Calculated properties

CuPt₄ in I4/m, tetragonal by PBEsol -> bulk modulus 264 GPa
ordered Zr₀.₅Ti₀.₅PdCuIn in P-4m2, tetragonal by HSE06 -> bulk modulus 139 GPa
Hf3InB in Pm-3m by optPBE-vdW -> bulk modulus 125 GPa
InMgY₂ in Fm-3m, cubic by PET-OMAD-S (machine-learned potential) -> bulk modulus 50 GPa
Ca₂Se₃Sr in P-3m1, trigonal by LDA -> bulk modulus 55 GPa
ordered In₀.₇₅Al₀.₂₅P₀.₅Sb₀.₅ in Pmm2, orthorhombic by SOGGA -> bulk modulus 58 GPa
TiVCo2P2 in P-4m2 by PET-OMat-S (machine-learned potential) -> bulk modulus 168 GPa
Ba₂O₄Pd in Cmmm, orthorhombic by SevenNet-l3i5 (machine-learned potential) -> bulk modulus 72 GPa